We ran DFT (r2SCAN) on heavily sulfur-doped 3C-SiC (F-43m, doping concentration 1.5×10²¹ cm⁻³, 3.12% C-site substitution) (periodic array of neutral dopants, at the undoped r2SCAN lattice, no spin-orbit coupling) (remark: the same calculation in HSE06 missed its lab check; the Fermi level is uncertain) and found that its Fermi level above the valence band edge is 2.460 eV.